Calculated properties

When an O vacancy (charge +1; the missing O was bonded to 4 In; nearest metals In at 1.9 Å, In at 2.2 Å, In at 2.3 Å, In at 2.4 Å and Ga at 3.4 Å) in amorphous InGaZnO_x (In/Ga/Zn molar ratio 3/1/2) is calculated with LAK on r2SCAN geometries (remark: not checked against measurements; a learned potential made the glass; it may ionize in a larger cell), the In, Ga and H hyperfine-induced ESR width (SD of the full spectrum about its centre) is 281.1 mT, the square root of the second central moment of the full EPR spectrum due to In, Ga and H hyperfine interactions without the nucleus contributing most is 27.3 mT and the spin-density participation ratio normalised to a cell of about 170 atoms is 0.048.
We ran RPBE on interstitial F at the Σ11 (113)[1-10] symmetric tilt grain boundary in L12 Al3Sc (solute coverage of one atom per 1.11 nm²) (remark: not checked against measurements) and found that its Rice-Wang ΔW_sep per solute, no solute migration to a better surface site after cleavage (< 0 embrittling) is -1.67 eV.
We ran LDA on a SrTiO3/BaTiO3 superlattice (perovskite structure, (001) orientation) (3 and 1 cation planes in turn, stress-free, space group Pc, pseudocubic axes a ≤ b, single domain at 0 K and fixed strain) (remark: the same calculation in r2SCAN+rVV10 missed its lab check; a very soft mode makes the permittivity uncertain normal to the layers; functionals disagree over twofold along one direction; the cell is polar, so this may be a frozen ferroelectric's response; its symmetry isn't settled; omits the quantum motion that keeps real SrTiO3 non-polar) and found that its lowest principal value of the static dielectric constant κ is 250, its second-largest principal static dielectric constant is 402 and its ε_static (largest eigenvalue) is 650.
When C at an interstitial site (C(i)) in AuAl2 (gold dialuminide) in Fm-3m is calculated with RPBE + defect scattering theory (remark: not checked against measurements; spin-orbit coupling would change it), the Δρ0/c in the dilute limit is 16.7 μΩ cm per at.%.
When the reaction SiF3CH3* → SiF2CH3* + F* on Si-terminated C54-TiSi2(111) is calculated with RPBE//rev-vdW-DF2, the ETS relative to the gas-phase reactant is 1.37 eV.
We ran r2SCAN+rVV10//rev-vdW-DF2 on the conversion of adsorbed Ru(CH2CHCHCH2) and adsorbed oxygen into adsorbed Ru(CH2CHCCH2) and adsorbed OH on Ru(10-15) (remark: the same calculation in rev-vdW-DF2 missed its lab check) and found that its activation barrier with respect to the separately adsorbed reactants is 2.18 eV.
We ran optB88-vdW//r2SCAN+rVV10 on the reaction [C2H3O2]* + Ru(dmpd)2 → dmpd* + [C2H3O2]Ru(dmpd) (Ru(dmpd)2 = bis(2,4-dimethylpentadienyl)ruthenium) at a full inhibitor layer of acetic acid (bound by AcOH + OH* → C2H3O2* + H2O; 0.7 per nm²) on methylated amorphous SiO2 (a model of SiOCH), with 2.8 Si-CH3 and 1.4 OH per nm² (1.45 nm² cell) (remark: not checked against measurements; one patch of a glass that a learned potential made; the slab may have a lower form) and found that its reaction energy from the separated reactants to the separated products is 1.39 eV.
When gaseous SiH2ICH2CHCH2 is calculated with ωB97X-D3(BJ), the electric dipole moment is 1.73 D.
We ran PBEsol on rescaled r2SCAN geometries on a freestanding [100]-oriented nanowire, 0.6 nm in diameter, of CuAl2 (copper dialuminide) in I4/mcm (wire stoichiometry Al8Cu4, 12 atoms in the 1D unit cell, temperature 300 K, axial current flow) (remark: not checked against measurements; partly reconstructed from the ideal cut) and found that its ballistic Landauer conductance is 3.62 G₀, its ballistic Landauer conductance per cross-sectional area G/A is 0.970 ×10¹⁵ S/m², its specific ballistic conductance (G/A) divided by its bulk value is 1.02 and its relative conductivity σ/σ_bulk (constant-τ approximation, same τ for both) is 0.645.
When a WS2/MoS2/WS2 van der Waals heterostructure with the stacking sequence AbA/BcB/AbA (atomic planes listed from the bottom, A/B/C for anions, layers strained to share one in-plane unit cell) is calculated with optB86b-vdW (remark: not checked against measurements), the interlayer distance between the facing atomic planes of layers 1 and 2 from the bottom is 3.051 Å and the interlayer distance between the facing atomic planes of layers 2 and 3 from the bottom is 3.051 Å.
We ran r2SCAN+rVV10 on an isolated Si adatom on Ag(111) and found that its place-exchange energy with a surface atom is -0.064 eV.
We ran PBEsol ΔSCF on r2SCAN+rVV10 geometries on an N atom (bonded to 2 C and Ti; one of 2 alike) of intact adsorbed Ti(NMe2)4 on Ir(111), with a quarter layer of O in fcc hollows (2×2) (coverage 0.98 per nm²) (remark: its lab check passed, but had no case like this; partly dissociated, with a bond stretched by over 18%) and found that its N 1s core-level binding energy relative to EF (calibrated against one experimental peak) is 397.66 eV.
When WOF3/W(110) is calculated with rev-vdW-DF2, the shortest bond from adsorbate W to surface W is 2.57 Å, the shortest interfacial F–W bond, adsorbate F to surface W is 2.23 Å, the shortest interfacial O–W bond, adsorbate O to surface W is 1.97 Å, the d_max(W-F) within the adsorbate is 2.02 Å and the d_W–O of the adsorbed species is 1.86 Å.
When Cl at an interstitial site (Cl(i)) in hexagonal moly disilicide is calculated with r2SCAN (remark: may be far off, from a poor partition), the Bader charge of the Cl atom in charge state +1 is -1.28 e and the Bader charge of the Cl atom in charge state -1 is -1.21 e.
We ran B2GP-PLYP-D3(BJ)//ωB97X-D3(BJ) on the gas-phase ion-pair formation e⁻ + GaH3(NHMe2) → GaH3⁻ + HNMe2⁺ + e⁻ (remark: not checked against measurements) and found that its thermodynamic threshold (T = 0 K) is 9.04 eV.
We ran r2SCAN on an O atom (bonded to 1 In and 3 Zn at 1.93 to 2.11 Å) in low-density amorphous InGaZnO4 (5.53 g/cm³) (non-defective cell, melt-quench realization 4) (remark: such values missed their lab check; a learned potential made the glass) and found that its C_Q(¹⁷O) is 2.02 MHz and its asymmetry ηQ of the quadrupole coupling tensor is 0.32.
We ran r2SCAN on HSE06 geometries on a defect pair of a substitutional Zn atom and a substitutional Zn atom (Zn(Si)–Zn(Si)) in elemental silicon-I (charge -1, spin 1/2, about C2h symmetry, nucleus: Si with 4 Si at 2.34 to 2.36 Å, 2.34 Å from the atom with the most spin, mean of 4 alike) (remark: probably depends on the cell's size; the isotropic part lacks core polarization) and found that its ²⁹Si isotropic hf coupling (Axx + Ayy + Azz)/3 is -1.28 MHz and its ²⁹Si dipolar hyperfine coupling T (A∥ = a_iso + 2T) is -2.28 MHz.
We ran HSE06 on the N_O defect in a-In-Ga-Zn-O with a cation ratio of In:Ga:Zn = 1:1:2 (O site, originally CN = 4 with r(Zn–O) = 1.97, 2.07 Å and r(In–O) = 2.13, 2.29 Å) (remark: a learned potential made the glass; not checked against measurements, and a related check on crystals missed; the RPA puts such levels lower in energy; one site in one model) and found that its (+/−) charge transition level below the CBM is 1.07 eV.
When the first transition state in the aqueous cleavage of the Si-H bond of Si(SiH3)3-H (a cluster model of silicon) by water (helped by ethylenediamine) (3 further explicit waters, etchant at 1 mol/L, associative path; at this point: Si-O forms) is calculated with B3LYP-D4/C-PCM, the interatomic distance r(Si-H) for the bond to the departing group is 1.487 Å, the modulus of the imaginary frequency ωi is 119 1/cm, the internuclear distance of the nascent Si–O bond is 2.275 Å and the angle between the forming bond and the leaving-group bond is 78 degrees.
When the gas-phase reaction Ge(SiH3)Cl3 → GeCl3 + SiH3 is calculated with a collision-limit estimate on ωB97M-V//PBE0-D3(BJ) (remark: not checked against measurements), the maximum possible log10 k∞ at 200 °C, k∞ in s⁻¹ is -13.9, the maximum possible log10 k∞ at 300 °C, k∞ in s⁻¹ is -8.2 and the maximum possible log10 k∞ at 400 °C, k∞ in s⁻¹ is -4.3.
When the aqueous reaction Si(CH3)2(OCH3)(CH2OC(O)(C(CH3)(=CH2))) + H2O → Si(OH)(CH3)2(CH2OC(O)(C(CH3)(=CH2))) + CH3OH (undissociated solutes at 1 mol L⁻¹ in pure water, no explicit solvent molecules) is calculated with r2SCAN-D4/SMD//B3LYP-D4 (remark: checked against only a few measurements), the ΔrG(25 °C) is -11.6 kJ mol⁻¹.
When C atoms dispersed at random in the lattice interstices of Rh (metallic rhodium) in Fm-3m (2.9 defects per 100 lattice sites) is calculated with r2SCAN on PBEsol geometries, the estimated relative weight of Rh states in the Fermi-level PDOS is 100 % and the estimated relative weight of C states in the Fermi-level PDOS is 0.0 %.
When the polar dissociation of an isolated SnCl4 molecule to SnCl3⁺ and Cl⁻ by electron impact is calculated with PBE0-D3(BJ)//ωB97X-D3(BJ) (remark: not checked against measurements), the thermodynamic threshold (T = 0 K) is 8.65 eV.
When an isolated pair of neutral P and Zn atoms (lowest electronic state found, positive if the Zn end is positive) is calculated with scalar-relativistic r2SCAN, the μ(R = 1.1 Å) is 0.71 D, the μ(R = 1.2 Å) is 1.10 D, the μ(R = 1.3 Å) is 1.49 D, the μ(R = 1.4 Å) is 1.88 D, the μ(R = 1.5 Å) is 2.24 D and the μ(R = 1.6 Å) is 2.56 D.
We ran CCSD(T)//ωB97X-D3(BJ) on OH⁻ formation from gaseous Be(OH)2 by electron-induced ion-pair dissociation, leaving Be(OH)⁺ (remark: not checked against measurements) and found that its thermodynamic threshold (T = 0 K) is 12.40 eV.
We ran ωB97X-D3(BJ) on gaseous HfMe⁺ (singlet, cation of: methylhafnium) and found that its energy of zero-point vibrations is 0.899 eV, its lowest harmonic frequency is 380 1/cm and its largest harmonic wavenumber is 3105 1/cm.
When the aqueous conversion of [Sn(C2H6O7P2)(H2O)3] (roughly square pyramidal, singlet, ligand bound by 2 phosphoryl O, protonated at alcohol O and phosphoryl O ×2) to [Sn(C2H6O7P2)(H2O)2] (seesaw, singlet, ligand bound by 2 phosphoryl O, protonated at alcohol O and phosphoryl O ×2) (balanced by liquid water; ligand, in any protonation state: 1-hydroxyethane-1,1-diphosphonate) is calculated with r2SCAN-D4/SMD//B3LYP-D4 with no outer waters (remark: not checked against measurements), the Gibbs energy change under standard-state conditions at 25 °C is -6.2 kJ mol⁻¹.
We ran rev-vdW-DF2 on Br overlayer of adatoms on Si-terminated Mo3Si(110) (periodic surface cell of 1.35 square nanometres) and found that its work function Φ at 5.9 nm⁻² is 5.07 eV, its adsorbate Bader charge, averaged over the adlayer, at 5.9 adsorbates/nm² is -0.51 e, its work function Φ at 7.4 nm⁻² is 5.41 eV, its adsorbate Bader charge, averaged over the adlayer, at 7.4 adsorbates/nm² is -0.51 e, its work function Φ at 8.9 nm⁻² is 5.50 eV and its adsorbate Bader charge, averaged over the adlayer, at 8.9 adsorbates/nm² is -0.49 e.
When vapor-phase Ir(CO)(NH3) splitting into neutral Ir(CO) and NH3 fragments is calculated with B2GP-PLYP-D3(BJ)//ωB97X-D3(BJ) (remark: not checked against measurements), the dissociation energy at 0 K is 1.83 eV.
When rutile TiO2 with 2 Al_Ti and 1 V_O per 16-f.u. cell (RuO2-clamped (100) epitaxial film, most stable arrangement identified, space group P1, ideal rutile axis convention, fixed-strain monodomain values at 0 K) is calculated with r2SCAN+rVV10 with PBEsol's Born charges and ε∞ (remark: this method missed its lab check; the rutile cell can't hold a distortion that may lower it; the cell is polar, so this may be a frozen ferroelectric's response; undoped rutile TiO2 comes out much too soft), the effective out-of-plane k value over ±1 MV/cm is 67.9, the induced out-of-plane polarisation at a field of 1 MV/cm, in the stiffer sense is 5.83 μC cm⁻² and the volumetric energy storage density (ESD) at 1 MV/cm across the film thickness in the stiffer bias polarity is 2.88 J/cm³.
We ran ωB97M-V//ωB97X-D3(BJ) on gaseous GaF3(thf) (name: trifluoro(tetrahydrofuran)gallium) and found that its Ga 4s AO contribution to the excess-electron MO (fragmented anion) is 45 %, its Ga 4p AO contribution to the excess-electron MO (fragmented anion) is 25 %, its F 2p AO contribution to the excess-electron MO (fragmented anion) is 23 %, its fraction of the fragmented anion's excess-electron orbital lying outside the occupied free-atom shells is 6 % and its root-mean-square radius of the orbital occupied by the excess electron in the dissociated anion is 1.7 Å.
When antipolar orthorhombic (Pbca) ZrO2 with Ni on 3.12% of the cation sites and compensating vacancies on 1.56% of the O sites (stress-free, one quasi-random Zr31NiO63 cell) is calculated with PBEsol (remark: not checked against measurements), the min(apc, bpc, cpc) is 5.018 Å, the median of the three pseudocubic lattice parameters is 5.083 Å and the longest edge of the pseudocubic cell is 5.242 Å.